Relaxed structures from a DFT study of these cases:
- a (001) superlattice of perovskite BaTiO3 and BaZrO3; 1 and 1 cation planes in turn, stress-free
- perovskite BaZrO3; stress-free

They can include metastable forms, forms that only their symmetry keeps from distorting, and reference structures, such as a clean host or a free molecule. Many lattices were held, and may come from another functional. Learned potentials proposed many of the starting structures, and made any amorphous part.

A crystal, started in the perovskite structure (Ba2TiZrO6), loosely relaxed in PBEsol with the lattice free:
{"group": "Pmc2_1", "cell": {"a": 8.064, "b": 4.134, "c": 8.281}, "sites": [["Ba", "4c", 0.2416, 0.0052, 0.5063], ["O", "2a", 0, 0.0257, 0.7495], ["O", "2a", 0, 0.4994, 0.9891], ["O", "2b", 0.5, 0.0059, 0.7497], ["O", "2b", 0.5, 0.4992, 0.4998], ["O", "4c", 0.2386, 0.4843, 0.2441], ["Ti", "2a", 0, 0.4711, 0.7675], ["Zr", "2b", 0.5, 0.495, 0.2516]]}

A crystal, started in the perovskite structure (Ba2TiZrO6), loosely relaxed in PBEsol with the lattice free:
{"group": "P4/mbm", "cell": {"a": 8.271, "c": 8.067}, "sites": [["Ba", "4e", 0, 0, 0.2407], ["Ba", "4f", 0, 0.5, 0.2424], ["O", "8i", 0.0128, 0.2498, 0], ["O", "8j", 0.0028, 0.2501, 0.5], ["O", "8k", 0.2424, 0.7424, 0.2386], ["Ti", "4g", 0.2356, 0.2644, 0], ["Zr", "4h", 0.2477, 0.7477, 0.5]]}

A crystal, started in the perovskite structure (Ba2TiZrO6), relaxed in PBEsol with the lattice free:
{"group": "Amm2", "cell": {"a": 8.064, "b": 5.834, "c": 5.871}, "sites": [["Ba", "4c", 0.2416, 0, 0.9913], ["O", "4c", 0.2386, 0, 0.5149], ["O", "4d", 0, 0.2397, 0.2648], ["O", "4e", 0.5, 0.25, 0.7539], ["Ti", "2a", 0, 0, 0.4689], ["Zr", "2b", 0.5, 0, 0.5006]]}

A crystal, started in the perovskite structure (Ba2TiZrO6), relaxed in r2SCAN+rVV10 with the lattice free:
{"group": "Amm2", "cell": {"a": 8.094, "b": 5.852, "c": 5.887}, "sites": [["Ba", "4c", 0.2417, 0, 0.9929], ["O", "4c", 0.2384, 0, 0.5134], ["O", "4d", 0, 0.239, 0.2652], ["O", "4e", 0.5, 0.2496, 0.2532], ["Ti", "2a", 0, 0, 0.4691], ["Zr", "2b", 0.5, 0, 0.5009]]}

A crystal, started in the perovskite structure (Ba2TiZrO6), relaxed in LDA with the lattice free:
{"group": "Pmc2_1", "cell": {"a": 8.031, "b": 5.766, "c": 5.793}, "sites": [["Ba", "4c", 0.26, 0.2507, 0.5076], ["O", "2a", 0, 0.0254, 0.7222], ["O", "2a", 0, 0.4744, 0.2729], ["O", "2b", 0.5, 0.0117, 0.2412], ["O", "2b", 0.5, 0.494, 0.2346], ["O", "4c", 0.2615, 0.2497, 0.9874], ["Ti", "2b", 0.5, 0.2499, 0.0284], ["Zr", "2a", 0, 0.2497, 0.9999]]}
